First-principles data

Compound, Symmetry, System, Method, Remark, Result
Y₃Sc₂In₃N₈, Cm, "Zr replacing Sc (site 2 of 2), site fraction 1/4", GGA-PBEsol, -, ΔE_sub 0.03 eV
La2GeI2, R-3m, "As substituting for Ge, 1 in 7", rVV10, doubtful, net spin magnetization integrated over the cell 0.450 μ_B; maximum spin magnetic moment on a single atom 0.013 μ_B
Ag₂HgSiSe₃Te, Cm, "(010) face, 4.2 Å thick", mBEEF, -, electron affinity (EA) 3.87 eV
tetragonal YNbO₄, -, "(101) face, 9.3 Å thick", SevenNet-l3i5 (machine-learned potential), -, E_surf 0.96 J m⁻²
RhTeS₂, R3̄m, "(101̄0) face, 10.2 Å thick", GGA-PBEsol, -, electron work function 4.99 eV
In₅GaP₂Sb₄, Pmm2, "Mg replacing In (site 4 of 5), site fraction 1/10", r2SCAN+D3(BJ), -, computed electronic gap between occupied and empty levels 0.000 eV
MnPd4, I4/m, "(001) surface, 3.9 Å film", GGA-PBEsol, not the ground state, density of electronic states g(E) within roughly 0.2 eV on either side of the Fermi level 1.146 states/eV per atom; degree of spin polarisation around EF 25.06 %; maximum spin magnetic moment on a single atom 4.082 μ_B
PdAg₂, I4/mmm, "(001) face, 11.8 Å thick", WC, -, electron work function 4.28 eV
SnHg₃S₄, I4̄2m, "In replacing Sn, site fraction 1/4", GGA-PBEsol, -, ΔE_sub -0.49 eV
CaC₁₂, P6/mmm, "sheet, 1-layer", r2SCAN+D3(BJ), -, mean nearest-neighbour distance 1.527 Å; vertical height h between the lowest and highest atoms 4.606 Å; length of lattice vector a 4.286 Å
V₄InAlC₂, P6̄m2, "(112̄0) face, 4.4 Å thick", PET-OMAD-S (machine-learned potential), -, E_surf 2.63 J m⁻²
AuAg₂In, I4̄m2, "Cd replacing In, site fraction 1/8", r²SCAN, -, mean distance between the dopant and its 12 nearest neighbours 2.951 Å; volume change per atom -0.266 %